Simulation summary

DFT (PBE) predicts that NiAuSi2 in Pmn21 has an atomic volume of 15.1 Å^3/atom.

PET-OMat-S (machine-learned potential) gives Ti3Hf2C2N3 in R3m, No. 160 a bulk modulus B0 of 251 GPa.

DFT (PBEsol) predicts that Ba2TiSnO6 in P4/mmm, No. 123 (-0.75% equibiaxial strain in (001)) has an atomic volume of 13.1 Å^3/atom.

DFT (PBE) predicts that SrCaMn2Bi4 in P4mm, No. 99 (remark: not the ground state) has a formation energy per atom of -0.26 eV/atom.

DFT (PBEsol) predicts that MgZnSi2As4 in I-4, No. 82 (uniaxially strained by -2.4% along [110]) (remark: doubtful) has an effective mass of electrons of 0.18 m_e.

DFT (PBEsol) gives Mn2FePd9 in P4/mmm (remark: doubtful: it includes the strain energy of another functional's geometry) a formation energy per atom of -0.13 eV/atom.

HSE03 predicts that Sb2RuFeO6 in C2/m, No. 12 has a calculated electronic band gap of 0.00 eV.

PBE+D3(BJ) predicts that W4SSe7 in P3m1 has an atomic volume of 19.5 Å^3/atom.